structural model 2 of SiO$_{2}$ on (001)-oriented Si, Si atom (bonded to 3 O at 1.63 to 1.66 Å and 1 Si at 2.42 Å; 0.0 Å from the defect's centre; at the interface) at a Si dangling bond (backed by two O and one Si) (charge +1; at the interface) in a stack; r²SCAN ΔSCF on HSE06 geometries (remark: atoms' shifts narrowly missed their lab check; one small model of the interface; the defect has rebonded away from its first site; the frozen core made Si's shifts 12% too large in test molecules); binding-energy shift of the Si 2p photoemission line from its mean position in the defect-free Si interior 3.38 eV
diamond cubic elemental silicon, Pd$_\text{i}$ defect, charge 0, atom: Si with 4 Si at 2.33 to 2.41 Å and 1 Pd at 2.48 Å, 2.5 Å from the defect; HSE06 ΔSCF on r²SCAN geometries (remark: such values missed their lab check; one k-point can split like atoms by about 0.3 eV; the frozen core may make Si's shifts 10 to 20% too large); change in silicon 2p binding energy from its perfect-crystal value 0.08 eV
SiO$_{2}$ layer on the 4H-SiC(11-20) surface, Si atom (bonded to 4 C at 1.70 to 1.89 Å; bonded to the added C; 5.0 Å into the 4H-SiC from the interface) at interstitial C (charge -2; 6.5 Å into the 4H-SiC from the interface) in a stack; PBEsol ΔSCF on HSE06 geometries (remark: atoms' shifts narrowly missed their lab check; one small model of the interface; the frozen core made Si's shifts 12% too large in test molecules); Si 2p CLS vs. the mean BE inside defect-free 4H-SiC -1.88 eV; Si 2p initial-state shift with respect to the average binding energy in the interior of the 4H-SiC without the defect -1.83 eV; final-state term of ΔBE(Si 2p) vs. avg. BE inside defect-free 4H-SiC -0.05 eV
nitrided SiO2 on Si0.75Ge0.25(110) strained to Si, Si atom (bonded to 1 H at 1.49 Å, 2 Si at 2.33 to 2.36 Å and 1 Ge at 2.38 Å; 0.7 Å into the Si0.75Ge0.25 from the interface) in a stack; r²SCAN ΔSCF on HSE06 geometries (remark: atoms' shifts narrowly missed their lab check; one small model of the interface; the frozen core made Si's shifts 12% too large in test molecules); Si 2p BE shift (reference: mean peak position inside the Si$_{0.75}$Ge$_{0.25}$) 0.00 eV